First-principles data

Q: What does MACE-MPA-0 (machine-learned potential) give for monoclinic Al₅GaP₄Sb₂ (Cm)?
A: The shear modulus (Hill average) is 35.44 GPa, the Young's modulus (Hill average) is 91.78 GPa, the Poisson's ratio (Hill average) is 0.295 and the Vickers hardness (empirical estimate) is 5.351 GPa.

Task: estimate the r2SCAN+rVV10 result for GaAlN2 (P3m1).
Answer: shear modulus (Hill average) 121.9 GPa, Young's modulus (Hill average) 305.7 GPa, elastic constant C11 387.1 GPa, elastic constant C12 139.3 GPa, elastic constant C13 101.3 GPa and elastic constant C33 407.5 GPa

Task: estimate the PET-MAD-S 1.6 (machine-learned potential) result for monoclinic Ir₃Te₂Se₄ (Cm).
Answer: shear modulus (Hill average) 49.84 GPa, Young's modulus (Hill average) 127.3 GPa, highest zone-centre vibration of the computed cell 239.4 cm⁻¹, energy of mixing from IrTe2 and IrSe2 in the C2/m structure -9.230 meV/atom, Poisson's ratio (Hill average) 0.277 and longitudinal speed of sound in a polycrystal 4.019 km/s

Task: estimate the DFT (LDA) result for cubic ordered PbTe₀.₇₅Se₀.₂₅ (Pm-3m) (remark: doubtful).
Answer: shear modulus (Hill average) 31.55 GPa, Young's modulus (Hill average) 78.57 GPa, Poisson's ratio (Hill average) 0.245, longitudinal speed of sound in a polycrystal 3.280 km/s, transverse speed of sound in a polycrystal 1.906 km/s and elastic Debye temperature 200.8 K